Computed values

When the neutral v(As) defect (site 1 of 2) in Ga5N2As3 [C2] (30-atom cell, chemical potentials of the pure elements) is calculated with HSE06 (remark: doubtful: it includes the strain energy of another functional's geometry), the defect formation enthalpy ΔHf is 3.61 eV.
When a neutral Se vacancy (next to 3 Sn) in TaSn3S4Se4 [P2/m] (24-atom cell) is calculated with r2SCAN, the density of electronic states g(E) within roughly 0.4 eV on either side of the Fermi level is 0.251 states/eV per atom.
When the neutral v(P) defect (next to 3 Cu) in CuCoSr2P2 [P-6m2] (24-atom simulation cell) is calculated with PBEsol (remark: doubtful), the total magnetization of the cell is 3.084 Bohr magnetons.
When ordered Ga0.75Al0.25Se [P3m1] is calculated with HSE06+D3, the unit-cell parameter a is 3.755 Å and the cell parameter along the c axis is 32.95 Å.
We ran PBEsol on OsScCa2O6 [P21/c] (remark: not the ground state) and found that its enthalpy of formation is -2.59 eV/atom.
When Pb4S2SeTe [C2/m] is calculated with PET-OMat-S (machine-learned potential), the lowest optical phonon frequency at Γ (imaginary shown as negative) is 10.06 1/cm.
We ran PBEsol on a (100)-oriented surface of triclinic WCuO4 [P-1] (d_slab = 9.3 Å) (remark: not the ground state; doubtful) and found that its WF is 5.38 eV.
When a (11-20)-oriented surface of CoRaO6At [P312] (d_slab = 10.4 Å) is calculated with r2SCAN, the valence band maximum below the vacuum level is 5.59 eV.
We ran r2SCAN on the Fe(Pt) defect in a sheet of PtS2 (8.33% Fe doping) and found that its vertical distance between the top and bottom atoms is 2.492 Å, its average of the 6 shortest interatomic distances from the doping site is 2.321 Å and its ΔA_atom/A_atom is -0.844 %.
We ran MS-B86bl on the I(Cl) defect in NbRb2Cl6 [Fm-3m] (substituted fraction x = 1/24) and found that its density of electronic states g(E) within roughly 0.4 eV on either side of the Fermi level is 0.816 states/eV per atom.
When a neutral O vacancy (next to 1 Fe) in Ba3ScFe2O9 [P-3m1] (30-atom cell) is calculated with HSE12s, the total magnetization of the cell is 16 Bohr magnetons and the largest atomic spin magnetic moment is 4.035 Bohr magnetons.
When ReZrSe4 [C2/m] is calculated with rVV10 (remark: without LO-TO splitting), the top zone-centre optical mode is 267 1/cm.
We ran rVV10 on Mo3VS6Se2 [Pm] and found that its density of electronic states g(E) within roughly 0.4 eV on either side of the Fermi level is 0.350 states/eV per atom.
We ran PBEsol on Tl2TeCl4Br2 [I4/m] and found that its directionally averaged hole effective mass (harmonic mean) is 2.204 m_e.
In the lab, AlN (P63mc) shows a band gap of 6.0 eV (direct). When wurtzite AlN [P63mc] is calculated with HSE12s, the calculated widest band gap in the vicinity of the Fermi level is 5.968 eV and the calculated electronic gap between occupied and empty levels is 5.968 eV.
We ran HSE06 on the Be(S) defect in orthorhombic InS [Pnnm] (substituted fraction x = 1/16) (remark: doubtful: it includes the strain energy of another functional's geometry) and found that its substitutional energy is 3.19 eV.